Calculated properties

The reaction Y-O-H* + ZrCl4 → Y-O-ZrCl3* + HCl (next cycle's ligand exchange; following O-H* + YCp3 → O-Y(C5H5)2* + CpH and then O-Y(C5H5)2* + H2O → O-Y(C5H5)(OH)* + CpH and then O-Y(C5H5)(OH)* + H2O → O-Y(OH)2* + CpH; the grafted Y is bonded to three O and one OH of the surface) on (101) surface of α-cristobalite SiO2 with 4.9 Q³ silanols per nm² (1.63 nm² supercell) was studied in RPBE//r2SCAN+rVV10 (remark: not checked against measurements; a surface group had already gained or lost an atom, unlike in the equation; includes a rearrangement of the surface; the starting fragment isn't quite the equation's), where its E(pre-reaction complex) − E(surface) − E(gas-phase reactant) equals -1.22 eV.